First-principles data

crystal & system & theory & remark & quadrupole coupling eQVzz/h of ⁷⁵As [MHz] \\
\hline
GaAs (gallium arsenide) & complex formed by a vacancy on the Ga sublattice and an As-on-Ga antisite, charge 0, spin 1/2, about C1 symmetry, nucleus: As with 3 Ga at 2.42 to 2.45 Å, 3.66 Å from the atom with the most spin & r²SCAN on HSE06 geometries & probably depends on the cell's size; rough, as it's sensitive to the k-mesh & -40.7 \\